Computed values

With r2SCAN shifted to the HSE06 gap, we obtain for B2 K3 Nb3 O12 in P31m, trigonal an onset of direct absorption at 1 per μm of 4.56 eV, a calculated onset above band gap of 0.64 eV, an onset of direct absorption at 10 per μm of 4.84 eV, a direct absorption at 589 nm of 0.00 per μm and an efficiency of an ideal solar cell 0.5 μm thick by direct absorption of 0.0 %.

Calculations on RbLiTeO4 in I-4 with r²SCAN yield a field gradient Vzz (Rb) of 0.20 ×10²¹ V/m², a field gradient's asymmetry (Rb) of 0.00, a quadrupole coupling size (Rb) of 0.658 MHz, a highest NQR line (Rb) of 0.329 MHz, a field gradient Vzz (Li) of 0.098 ×10²¹ V/m² and a field gradient's asymmetry (Li) of 0.00.